4H-SiC in P63mc, No. 186, aluminum–magnesium complex (Al(Si)–Mg(Si)), 4H polytype, charge -1, spin 1, on the hexagonal site of Si and the quasi-cubic site of Si, about Cs symmetry, nucleus: C with 3 Si at 1.85 to 1.86 Å and 1 Al at 1.99 Å, 3.01 Å from the atom with the most spin by r2SCAN on HSE06 geometries (remark: in a test radical the isotropic part was over 25% off the all-electron value) → isotropic ¹³C hyperfine coupling a 10.8 MHz, axial ¹³C hyperfine coupling b (A∥ = a + 2b) 3.82 MHz
C in Fd-3m, Al on C's site next to interstitial C, charge -2, spin 1/2, about Cs symmetry, nucleus: C with 3 C at 1.40 to 1.43 Å and 1 Al at 1.80 Å, 1.4 Å from the atom with the most spin by r2SCAN on HSE06 geometries (remark: in a test radical the isotropic part was over 25% off the all-electron value) → isotropic ¹³C hyperfine coupling a -27.8 MHz, axial ¹³C hyperfine coupling b (A∥ = a + 2b) -1.33 MHz